First-principles data

We ran DFT (LDA) on Ta2W2Nb (I4mm) and found that its volume is 16 Å³/atom.
We ran DFT-PBEsol on Ti2CuAg3 (P-6m2) ((11-20) in-plane biaxial strain of -0.75%) and found that its volume is 15 Å³/atom.
We ran DFT-r2SCAN on ordered In0.2Al0.8P (R3m) and found that its volume is 22 Å³/atom.
We ran DFT-PBEsol on MgMn4Se2Te3 (I-4m2) and found that its volume is 28 Å³/atom.